{"compound": "monoclinic ZrO2", "space_group": "P21/c, No. 14", "system": "H at an interstitial site next to a substitutional Nb impurity at the Zr site, charge -1, spin 1/2, about C1 symmetry, nucleus: Nb with 1 H at 1.77 Å and 7 O at 2.08 to 2.34 Å, part of the defect and with the most spin", "method": "PBEsol on HSE06 geometries", "remark": "transition-metal guests' couplings missed their lab check; much of the isotropic part may be the PAW potential's error; the PAW potential put a test molecule's isotropic part far off; the orbital term is left out, and may be large", "isotropic ⁹³Nb hyperfine coupling a [MHz]": -172}
{"compound": "monoclinic HfO2", "system": "substitutional Nb impurity at the Hf site next to a substitutional Ca impurity at the Hf site, charge 0, spin 1/2, about C1 symmetry, nucleus: Nb with 7 O at 1.86 to 2.32 Å, part of the defect, 3.73 Å from the atom with the most spin", "method": "r2SCAN on HSE06 geometries", "remark": "transition-metal guests' couplings missed their lab check; this charge is never the stable one; in a test radical the isotropic part was over 25% off the all-electron value", "isotropic ⁹³Nb hyperfine coupling a [MHz]": -1.63, "axial ⁹³Nb hyperfine coupling b (A∥ = a + 2b) [MHz]": -0.26}